DFT results

Compound; System; Functional; Remark; Passivation reaction energy (negative if exothermic) exchanging atoms with graphite and H2 molecules (Fermi level at mid-gap of Si0.75Ge0.25) [eV]; Reaction energy for defect + CH4 → passivated defect + 1/2 H2 (negative if exothermic), Fermi level at midgap of Si0.75Ge0.25 [eV]
Si dangling bond (backed by two Si and one O) with added CH3 near the interface of SiO2 on Si0.75Ge0.25(001) strained to Si; 0.8 angstroms inside the Si0.75Ge0.25 from interface 2; HSE06; "one site in one model; the site was built around H, so may be tight; a lower structure may be missing; its depth differs with its charge; not checked against measurements"; -0.64; 0.73